Simulation summary

When the Mg_Hf defect in HfO₂ [Pca2₁] (net spin moment: 0 μB for charge 0, 1 μB for charge -1) is calculated with HISS (remark: one charge is never the lowest (negative U)), the ΔQ in the one-dimensional configuration coordinate diagram (0/-1) is 5.88 amu^½ Å and the peak atomic displacement for the 0/-1 charge-state pair is 0.96 angstrom.